First-principles data

We ran harmonic transition-state theory on RPBE//rev-vdW-DF2 on RuH* → Ru* + H* on Al-terminated RuAl(100) and found that its log10 of the rate constant of the forward reaction in s⁻¹ at 200 °C is 4.6, its log10 of the rate constant of the forward reaction in s⁻¹ at 300 °C is 6.0, its log10 of the rate constant of the forward reaction in s⁻¹ at 400 °C is 7.0 and its log10 of the site-normalized backward rate constant in s⁻¹ at unit coverages, 300 °C is 7.8.
When H3O⁺-mediated Si–N hydrolysis in the SiN_x cluster model Si(NH2)3-NHSi(OH)3 in aqueous acid (3 additional explicit water molecules, 1 M etchant, associative mechanism) is calculated with ωB97M-V/SMD//B3LYP-D4 (remark: this method missed its lab check; in ωB97M-V/SMD it lies below a neighboring minimum, so is no barrier from that side), the ΔG(separated reactants → TS2) at 25 °C (H transfer) is -9.4 kJ mol⁻¹.
When germanium at a substitutional site in diamond cubic Si (ground-state configuration in each charge state) is calculated with r2SCAN meta-GGA, the Ω$_{rel}$ at q = 0 is 2.2 Å^3, the formation energy sensitivity to equibiaxial tensile strain in the (001) plane for the defect with charge 0, ∂E$_{form}$/∂ε is -17 meV/% and the strain coefficient of the formation energy for uniaxial stress along [110], tension positive, charge state q = 0 is -8 meV/%.
When the reaction [C2H3O2]H* + Ru(EtCp)2 → [C2H3O2]Ru(EtCp)* + EtCpH (Ru(EtCp)2 = bis(ethylcyclopentadienyl)ruthenium) at a full inhibitor layer of acetic acid (bound by AcOH + OH* → C2H3O2* + H2O; 3.9 per nm²) on OH-terminated amorphous Ta$_{2}$O$_{5}$ (4.7 OH nm⁻²) (slab cell with a surface area of 1.27 nm²) is calculated with ωB97M-V//r²SCAN+rVV10 (remark: not checked against measurements; one patch of a glass that a learned potential made; the reference layer relaxed to a lower form; the slab has a lower form), the TS energy relative to separated reactants is 0.79 eV, the transition-state energy relative to the adsorbed state is 1.74 eV, the final-state energy with products adsorbed, relative to reactants at infinite separation is 0.29 eV and the overall energy change of reaction from isolated reactants to isolated products is 0.92 eV.
When Al(OiPr)3 adsorbed on α-cristobalite SiO2(101) with 4.9 single silanols per nm² (intact molecule, surface coverage 0.61 nm^-2) is calculated with RPBE-D3//r²SCAN+rVV10 (remark: the same calculation in r2SCAN+rVV10 missed its lab check; counts from the monomer, though the vapour can be largely dimers), the E$_{ads}$ (negative for stable adsorption) is -1.80 eV.
We ran PBE0-D3(BJ)//ωB97X-D3(BJ) on the gas-phase dissociative ionization e⁻ + HfCl3(acac) → HfCl3 + acac⁺ (rearranged) + 2 e⁻ (acac: acetylacetonato) (remark: not checked against measurements) and found that its E$_{th}$ (thermochemical, 0 K) is 13.83 eV.
When CH3C(CH)NC(CH3)(O)O adsorbed on Cu(111) is calculated with r²SCAN+rVV10//rev-vdW-DF2 (remark: the same calculation in rev-vdW-DF2 missed its lab check), the formation energy relative to CH$_{4}$(g), NH$_{3}$(g), H$_{2}$O(g) and H$_{2}$(g) is 7.09 eV.
When Cl⁺ fragment ion production via e⁻ + HfCl$_{2}$I → HfClI + Cl⁺ + 2e⁻ in the gas phase is calculated with CCSD(T)//ωB97X-D3(BJ) (remark: not checked against measurements), the E$_{th}$ (thermochemical, 0 K) is 18.03 eV.
We ran rev-vdW-DF2 on solid Al(PEt3)Cl3 (molecular crystal, sp. gr. P21/c, Z(primitive) = 4, assumed isotypic with the Ga analogue) (remark: this method missed its lab check on differences between like compounds; this functional's sublimation energies depend on the pseudopotentials) and found that its sublimation energy excluding zero-point and thermal contributions is 113.9 kJ mol⁻¹, its sublimation enthalpy at 298 K from the static energy with a −2RT correction is 108.9 kJ mol⁻¹, its rigid-molecule static sublimation energy (in-crystal molecular geometry) is 119.9 kJ mol⁻¹ and its ΔE$_{relax}$ (isolated molecule, crystal geometry → optimized geometry) is -6.1 kJ mol⁻¹.
When an O atom (bonded to 2 In and 2 Zn; 3.34 Å from the defect) at interstitial H (charge -1; as a hydroxyl; nearest metals Ga at 2.4 Å, Zn at 2.8 Å, In at 2.9 Å, Ga at 3.0 Å and Ga at 3.2 Å) in a-InGaZnO$_{4}$ (low density, 5.24 g/cc) is calculated with HSE06 on r²SCAN geometries (remark: such values missed their lab check; a learned potential made the glass; it may ionize in a larger cell; metals trap two of the electrons, and in HSE06 such forms are almost never as stable as charge +1; includes a lasting rearrangement of the glass), the electric quadrupole coupling constant C_Q of the O-17 nucleus is 2.67 MHz.
When a free-standing (101) film of 12 cation layers cut from polar orthorhombic (Pca21) HfO2 (polar axis c, with 1 × (OH⁻ added on the positive face and H⁺ added on the negative face) per 36 Å² cell) is calculated with r²SCAN+rVV10 (remark: not checked against measurements), the (d_1,2 − d$_{bulk}$)/d$_{bulk}$ for cation planes numbered from the +P face is -9.5 %, the (d_2,3 − d$_{bulk}$)/d$_{bulk}$ for cation planes numbered from the +P face is 1.1 %, the (d_3,4 − d$_{bulk}$)/d$_{bulk}$ for cation planes numbered from the +P face is 0.5 %, the (d_4,5 − d$_{bulk}$)/d$_{bulk}$ for cation planes numbered from the +P face is -0.4 %, the (d_5,6 − d$_{bulk}$)/d$_{bulk}$ for cation planes numbered from the +P face is -0.4 % and the (d_6,7 − d$_{bulk}$)/d$_{bulk}$ for cation planes numbered from the +P face is 0.1 %.
We ran HSE06 on r²SCAN+rVV10 geometries on Y-doped polar orthorhombic ZrO$_{2}$ (Pca2₁) with Y on 6.25% of cation sites and charge-compensating vacancies on 1.56% of O sites (biaxially strained (-2%) (001) film, single Zr$_{30}$Y$_{2}$O$_{63}$ SQS, coherent polarization reversal through the tetragonal structure) (remark: not checked against measurements) and found that its ferroelectric switching barrier is 30.0 meV per formula unit.
We ran harmonic transition-state theory on rev-vdW-DF2 on the reaction CH2CHCH* → CHCHCH* + H* on Rh(211) (remark: this method missed its lab check on barriers) and found that its log10 of the rate constant of the forward reaction in s⁻¹ at 200 °C is 9.7, its log10 of the rate constant of the forward reaction in s⁻¹ at 300 °C is 10.3, its log10 of the rate constant of the forward reaction in s⁻¹ at 400 °C is 10.7 and its log10 of the site-normalized backward rate constant in s⁻¹ at unit coverages, 300 °C is 6.8.
We ran r²SCAN+rVV10//rev-vdW-DF2 on MoO$_{2}$F(ads) → MoO$_{2}$(ads) + F(ads) on Mo(110) at a Si precoverage of 16.9 nm⁻² (lateral cell area: 1.12 nm²) (remark: this method puts whole depositions too far uphill; the surface itself rearranges; the layer rearranges into a higher form than its reference, and a lower one may exist; an adsorbed state may be short-lived) and found that its ΔE$_{rxn}$ (species adsorbed separately) is -0.59 eV.
When NbSi$_{2}$ thermal ALD (substrate: Si-terminated NbSi$_{2}$(10$\bar{1}$2), pulse 1: Nb(N(CH$_{3}$)$_{2}$)5, pulse 2: SiCl$_{4}$, pulse 3: H$_{2}$) (doses: 10 Pa for 2 s then 100 Pa for 10 s then 100 Pa for 10 s, with 5 s purges) is calculated with a mean-field microkinetic model on optB88-vdW//rev-vdW-DF2 (worse than guessing on published processes) (remark: this model missed its lab check; growth from the precursor alone may be false; the model has no sink for the precursor's carbon, so any that stays limits growth; some by-products' volatility is assumed; saturation is unsure, as dense layers rebuild the surface; no growth of NbSi2, with solid Si3N4 favoured; that may be false, as this functional puts deposition too far uphill), the net Nb gain per ALD cycle at a substrate temperature of 100 °C is 0.00 atoms/nm² and the net Si gain per ALD cycle at a substrate temperature of 100 °C is 0.00 atoms/nm².
We ran GGA-PBEsol on zirconium at a substitutional site in Ag (space group Fm$\bar{3}$m, #225) (remark: this method missed its lab check) and found that its formation energy change ΔE$_{form}$ for a -1.5% hydrostatic change in cell volume is 58 meV, its formation energy change ΔE$_{form}$ for a +1.5% hydrostatic change in cell volume is -54 meV, its ΔE$_{f}$ at -2% biaxial strain in the (111) plane is 96 meV, its ΔE$_{f}$ at +2% biaxial strain in the (111) plane is -60 meV, its formation energy change ΔE$_{form}$ (uniaxial stress ∥ [100], -1% strain) is 5 meV and its formation energy change ΔE$_{form}$ (uniaxial stress ∥ [100], +1% strain) is -7 meV.
When an isolated pair of neutral Na and As atoms (lowest electronic state found) is calculated with scalar-relativistic r²SCAN, the highest occupied molecular orbital (HOMO) energy at r = 0.2 Å is -4.12 eV, the highest occupied molecular orbital (HOMO) energy at r = 0.25 Å is -3.77 eV, the highest occupied molecular orbital (HOMO) energy at r = 0.3 Å is -4.10 eV, the highest occupied molecular orbital (HOMO) energy at r = 0.35 Å is -4.92 eV, the highest occupied molecular orbital (HOMO) energy at r = 0.4 Å is -6.39 eV and the highest occupied molecular orbital (HOMO) energy at r = 0.45 Å is -5.98 eV.
We ran r2SCAN meta-GGA on tin on the magnesium site in MgO (magnesium oxide) (space group Fm$\bar{3}$m, #225) (ground-state configuration in each charge state) (remark: not checked against measurements) and found that its Ω$_{rel}$ at q = 0 is 17.4 Å^3, its formation energy sensitivity to equibiaxial tensile strain in the (001) plane for the defect with charge 0, ∂E$_{form}$/∂ε is -251 meV/% and its strain coefficient of the formation energy for uniaxial stress along [110], tension positive, charge state q = 0 is -119 meV/%.
When the gas-phase dissociation BBr3(NCMe) → BBr3 + MeCN (NCMe: acetonitrile) is calculated with ωB97M-V//ωB97X-D3(BJ) (remark: not checked against measurements), the bond dissociation energy at 0 K is 0.46 eV.
When a freestanding [001]-oriented nanowire, 0.61 nm in diameter, of Al-Ti compound Al$_{3}$Ti (space group I4/mmm, #139) (D022 structure, 16 atoms per repeat, as Al12Ti4, 300 K, current along the wire) is calculated with RPBE on rescaled r²SCAN geometries (remark: not checked against measurements; partly reconstructed from the ideal cut), the ballistic conductance at E − E$_{F}$ = -0.2 eV is 1.74 G₀, the ballistic conductance at E − E$_{F}$ = -0.1 eV is 1.37 G₀, the ballistic conductance at E − E$_{F}$ = +0.1 eV is 1.50 G₀ and the ballistic conductance at E − E$_{F}$ = +0.2 eV is 1.94 G₀.
We ran RPBE-D3//r²SCAN+rVV10 on AlMe2Cl adsorbed on hydroxylated wurtzite ZnO(0001), with 5.6 bridging OH per nm² (intact molecule, surface coverage 0.92 nm^-2) (remark: not checked against measurements; the slab has an unscreened polarization field; counts from the monomer, though the vapour can be largely dimers; at best metastable, as a reacted form is lower in r2SCAN+rVV10; a bond of the surface opens) and found that its E$_{ads}$ (negative for stable adsorption) is -2.91 eV.
When the gas-phase dissociative electron attachment e⁻ + ScMe2(OH) → ScMe2⁻ + OH is calculated with B2GP-PLYP-D3(BJ)//ωB97X-D3(BJ) (remark: not checked against measurements), the E$_{th}$ (thermochemical, 0 K) is 4.81 eV.
When the reaction Si-N + NH3 → Si-NH2 + H-N of one molecule with one Si-N bond in amorphous SiN:H containing 20 at.% hydrogen (modeled as Si$_{44}$N$_{62}$H$_{26}$) (in the product state for one representative 1.71 Å Si–N bond, attacked Si initially coordinated by 4 N, leaving N by 3 Si at 111° and 131° to that bond) is calculated with r²SCAN+rVV10 (remark: the glass is a bond-switching model; other bonds change too; the attacked bond doesn't fully break), the Bader effective charge of the Si being attacked is 3.07 e, the atoms-in-molecules (AIM) net charge of the leaving nitrogen is -2.06 e, the q$_{Bader}$(N of the molecule) is -1.63 e and the transferred-H Bader charge is 0.46 e.
We ran PW6B95-D3(BJ)//ωB97X-D3(BJ) on WOF$_{4}$ + Zn(C$_{2}$H$_{5}$)$_{2}$ → WO(C$_{2}$H$_{5}$)F$_{3}$ + Zn(C$_{2}$H$_{5}$)F (gas-phase ligand exchange) (remark: not checked against measurements) and found that its molar reaction enthalpy Δ$_{r}$H at T = 298 K is 6.6 kJ mol⁻¹.
When tricarbonyl(trimethylenemethane)ruthenium adsorbed on a full inhibitor layer of butyltrihydroxysilane (bound by Si(nBu)(OH)3 + NH2* → SiC4H11O3* + NH3; 3.4 per nm²) on amorphous Si$_{3}$N$_{4}$ with 4.3×10¹⁴ cm⁻² NH$_{2}$ and 4.3×10¹⁴ cm⁻² NH (slab cell with a surface area of 1.16 nm²) is calculated with r²SCAN+rVV10 (remark: one patch of a glass that a learned potential made; the slab has a lower form), the d$_{min}$(O_molecule–H_inhibitor) is 2.48 Å, the z-position of the precursor Ru relative to the top heavy atom of the undisturbed layer is 1.6 Å and the Bader charge of the adsorbate is 0.00 e.
We ran r2SCAN meta-GGA on a single Cu interstitial in low-density amorphous SiO$_{2}$ (q = 0, mean over supercells) (remark: the glass is a bond-switching model) and found that its Bader charge of Cu at the highest-energy point of the migration path is 0.15 e, its transition-state total magnetic moment for migration is 1 μ_B, its Cu nearest-neighbor distance at the top of the migration barrier is 2.38 Å and its strain energy of the amorphous host at the migration saddle point is 1.36 eV.
When an O atom (bonded to 3 In and 1 Zn at 1.92 to 2.56 Å) in a-InGaZnO (In:Ga:Zn = 2:1:1) (melt-quench model no. 2, without defects) is calculated with LAK on r²SCAN geometries (remark: such values missed their lab check; a learned potential made the glass), the electric quadrupole coupling constant C_Q of the O-17 nucleus is 3.46 MHz.
We ran PBE0-D3(BJ)//ωB97X-D3(BJ) on the gas-phase dissociative ionization e⁻ + AlBr3(SMe2) → AlBr3⁺ + Me2S + 2 e⁻ (remark: not checked against measurements) and found that its E$_{th}$ (thermochemical, 0 K) is 11.60 eV.
We ran B2GP-PLYP-D3(BJ)//ωB97X-D3(BJ) on gas-phase RuO$_{3}$F$_{2}$ fragmenting into RuO$_{2}$F$_{2}$ and atomic oxygen (remark: not checked against measurements) and found that its bond dissociation energy at 0 K is 0.93 eV.
We ran HSE06 ΔSCF on r²SCAN+rVV10 geometries on a Si atom (bonded to 2 F, and to O of the surface) of intact adsorbed SiF2 on hydroxylated α-Al$_{2}$O$_{3}$(0001) (15.3 bridging OH/nm²) (at a coverage of 0.73/nm²) (remark: not checked against measurements) and found that its ΔBE(Si 2p3/2) vs. gas-phase SiF$_{2}$ (reference Si bonded to 2 F) is -4.09 eV.
We ran r²SCAN-D4//ωB97X-D3(BJ) on the reaction AsOI$_{2}$(g) + e⁻ → AsOI⁺(g) + I(g) + 2e⁻ (remark: not checked against measurements) and found that its E$_{th}$ (thermochemical, 0 K) is 10.23 eV.
When the gas-phase reaction Nb(NEt2)5 → NbH(NEt2)4 + EtN=CHMe is calculated with transition-state theory on ωB97M-V//PBE0-D3(BJ) (remark: not checked against measurements), the log10 of the first-order rate coefficient at the high-pressure limit, in s⁻¹, at 200 °C is -2.5, the log10 of the first-order rate coefficient at the high-pressure limit, in s⁻¹, at 300 °C is 0.3 and the log10 of the first-order rate coefficient at the high-pressure limit, in s⁻¹, at 400 °C is 2.2.